Simulation summary

According to PET-MAD-S 1.6 (machine-learned potential), In<sub>2</sub>Ga<sub>4</sub>AlSb<sub>7</sub> (R3m) has a ΔE<sub>f</sub> of -0.22 eV/atom.